DFT results

Compound & Case & Method & Remark & Result \\
\hline
Ce-substituted ZrO2 with the tetragonal P42/nmc structure and an Ce cation fraction of 12.5% & zero stress, one Zr28Ce4O64 special quasirandom structure (SQS) & r2SCAN+rVV10 & this method missed its lab check & direction-averaged clamped-strain static permittivity 46.2; smallest principal component of the clamped static dielectric tensor 20.8; intermediate principal static κ at fixed strain 57.0; largest eigenvalue of the static dielectric tensor at fixed strain 60.7 \\
RP Sr5Ti4O13 & (001) film clamped to the lattice of SrMoO3, space group Cmc21, the ideal Ruddlesden-Popper cell's axes a ≤ b, single domain at 0 K and fixed strain & DFT-PBEsol & the same calculation in r2SCAN+rVV10 missed its lab check; the cell is polar, so this may be a frozen ferroelectric's response & mean static dielectric constant ε0 74.5; out-of-plane ε(0) 38.3; static dielectric tensor component εaa 92.6; b-axis static dielectric constant 92.6; static dielectric constant along c 38.3 \\
HfO2:Sr (Pca2₁, 3.12% cation-site substitution, 1.56% of O sites vacant for charge balance) & (001) growth plane, -1% biaxial strain, disorder represented by a single quasi-random Hf31SrO63 supercell & DFT (LDA) & not checked against measurements & direction-averaged clamped-strain static permittivity 20.5; out-of-plane static dielectric constant at fixed strain 21.2; mean electronic dielectric constant 5.11; clamped static relative permittivity along a (long axis) 18.4; ε22^S (static) 21.7; static relative permittivity εr along the polar c-axis at constant strain 21.2 \\
rutile-structured TiO2 with 2 aluminum substituted for titanium and 1 missing oxygen atom per 8 formula units & single-domain (100) film held at -1% biaxial strain, 0 K, fixed cell, most favorable configuration found, space group P1, ideal rutile coordinate system & DFT-PBEsol & the same calculation in r2SCAN+rVV10 missed its lab check; undoped rutile TiO2 comes out much too soft & mean static dielectric constant ε0 42.1; out-of-plane ε(0) 29.9; static dielectric tensor component εaa 29.9; b-axis static dielectric constant 28.4; static dielectric constant along c 68.1 \\
anatase TiO2 with 4 interstitial H and 1 Ti vacancy in 8 formula units & lowest-energy configuration found, relaxed to zero stress, space group P1, parent anatase axes with a ≤ b, single domain at 0 K and constant strain & DFT-PBEsol & the same calculation in r2SCAN+rVV10 missed its lab check & mean static dielectric constant ε0 38.1; static dielectric tensor component εaa 48.3; b-axis static dielectric constant 46.5; static dielectric constant along c 19.6 \\
anatase cell of 8 TiO2 units with 1 of its titanium atoms replaced by tin & film orientation: (001), biaxial strain: -2%, space group: P-42m, axes: ideal anatase cell with a ≤ b, single domain, fixed strain, 0 K & DFT-PBEsol & the same calculation in r2SCAN+rVV10 missed its lab check & mean static dielectric constant ε0 33.3; out-of-plane ε(0) 23.8; static dielectric tensor component εaa 38.1; b-axis static dielectric constant 38.1; static dielectric constant along c 23.8 \\
t-phase ZrO2 (P42/nmc) with 9.38% Sr (cation-site basis) and 4.69% compensating O vacancies (O-site basis) & zero stress, one Zr29Sr3O61 special quasirandom structure (SQS) & DFT-HSE06 & the same calculation in r2SCAN+rVV10 missed its lab check; the tetragonal cell is distorted, and is tetragonal only on average; the cell is held, and may deform if free; nearer to cubic than to tetragonal & direction-averaged clamped-strain static permittivity 31.2; smallest principal component of the clamped static dielectric tensor 25.8; intermediate principal static κ at fixed strain 27.9; largest eigenvalue of the static dielectric tensor at fixed strain 40.0 \\
rutile TiO2 codoped with 2 Al_Ti and 2 F_O per 8 f.u. & T = 0 K, single domain, strain fixed at the zero-stress geometry, most favorable configuration found, SG Cm, ideal rutile cell axes, a ≤ b & DFT-PBEsol & the same calculation in r2SCAN+rVV10 missed its lab check; undoped rutile TiO2 comes out much too soft & mean static dielectric constant ε0 56.1; static dielectric tensor component εaa 44.8; b-axis static dielectric constant 44.8; static dielectric constant along c 78.7 \\
orthorhombic Pca2_1 HfO2 doped with Sn on 3.12% of the cation sites, with uncompensated vacancies on 3.12% of the O sites & zero stress, one Hf31SnO62 special quasirandom structure (SQS) & DFT-HSE06 & not checked against measurements & direction-averaged clamped-strain static permittivity 21.5; mean electronic dielectric constant 4.67; clamped static relative permittivity along a (long axis) 19.3; ε22^S (static) 22.4; static relative permittivity εr along the polar c-axis at constant strain 22.9 \\
perovskite BaTiO3 with 2 Ca for Ba in 8 formula units & one quasi-random cell, stress-free, space group P4mm, pseudocubic axes a ≤ b ≤ c, single domain at 0 K and fixed strain & DFT-PBEsol & the same calculation in r2SCAN+rVV10 missed its lab check; the perovskite cell's tilts and polarity may come from its cation order; the cell is polar, so this may be a frozen ferroelectric's response & mean static dielectric constant ε0 319; static dielectric tensor component εaa 465; b-axis static dielectric constant 465; static dielectric constant along c 26.7 \\
polar o-ZrO2 co-doped on the cation sublattice with La (6.25%) and Nb (6.25%) & (001) growth plane, +2% biaxial strain, disorder represented by a single quasi-random Zr28La2Nb2O64 supercell & r2SCAN+rVV10 & not checked against measurements & direction-averaged clamped-strain static permittivity 31.1; out-of-plane static dielectric constant at fixed strain 33.8; mean electronic dielectric constant 5.09; clamped static relative permittivity along a (long axis) 23.3; ε22^S (static) 36.0; static relative permittivity εr along the polar c-axis at constant strain 33.8 \\
monoclinic P21/c Hf0.5Zr0.5O2 with 3.12% cation-site Zn doping and 1.56% of O sites vacant for charge compensation & Zr16Hf15ZnO63 SQS supercell, one configuration, matched to the polar phase's (001) plane at +2% biaxial strain, own lowest-energy orientation & r2SCAN+rVV10 & not checked against measurements & direction-averaged clamped-strain static permittivity 18.3; static relative permittivity perpendicular to the film, strain fixed, long and twofold axes in-plane 20.5; mean electronic dielectric constant 4.68; smallest principal component of the clamped static dielectric tensor 15.5; intermediate principal static κ at fixed strain 18.7; largest eigenvalue of the static dielectric tensor at fixed strain 20.6 \\